Computed values

Within r²SCAN+rVV10, Ag1 Ba1 Lu1 S2 Te1 (space group P2₁/m) is found to have a band centre from the valence band top (filled shells, Lu 4f) of -5.64 eV, an electrons per atom (filled shells, Te 5s) of 1.8, a band centre from the valence band top (filled shells, Te 5s) of -11.39 eV, an electrons per atom (filled shells, Te 5p) of 4.9, a band centre from the valence band top (filled shells, Te 5p) of -2.77 eV and an electrons per atom (filled shells, S 3p) of 5.0. Within r²SCAN+rVV10, Cu1 La2 Rb1 S1 Se3 (space group Cmcm) is found to have a band centre from the valence band top (filled shells, Cu 3d) of -1.48 eV, an electrons per atom (filled shells, Se 4p) of 4.8, a band centre from the valence band top (filled shells, Se 4p) of -2.14 eV, an electrons per atom (filled shells, S 3p) of 4.9 and a band centre from the valence band top (filled shells, S 3p) of -2.60 eV. Au1 Cl3 Pb1 (space group P2₁/c) was studied in r²SCAN+rVV10, where its band centre from the valence band top (filled shells, Cl 3p) equals -2.49 eV. Within r²SCAN+rVV10, Ba2 Bi1 In1 S5 (space group Cmc2₁) is found to have a band centre from the valence band top (filled shells, In 5s) of -6.25 eV, an electrons per atom (filled shells, In 5p) of 1.6, an electrons per atom (filled shells, S 3p) of 5.0 and a band centre from the valence band top (filled shells, S 3p) of -1.81 eV. Within r²SCAN+rVV10, K1 Se1 Tl1 (space group P2₁/m) is found to have a band centre from the valence band top (filled shells, Se 4p) of -1.50 eV. Within r²SCAN+rVV10, Ga2TeS2 (space group Cc) is found to have a band centre from the valence band top (filled shells, Te 5p) of -2.38 eV, an electrons per atom (filled shells, S 3p) of 4.6 and a band centre from the valence band top (filled shells, S 3p) of -2.73 eV. Within r²SCAN+rVV10, SrAg2ThBr8 (space group P-1) is found to have a band centre from the valence band top (filled shells, Br 4p) of -2.28 eV. Au1 Ba1 Se3 Y1 (space group Cmcm) was studied in r²SCAN+rVV10, where its band centre from the valence band top (filled shells, Se 4p) equals -2.66 eV.